Simulation summary

Sc$_3$GeN (Pm-3m) by r²SCAN => D(E$_F$) 0.56 per eV per atom
Ca3Cu7Ga2 (R-3m) by r²SCAN => mean atomic volume 16 Å³ per atom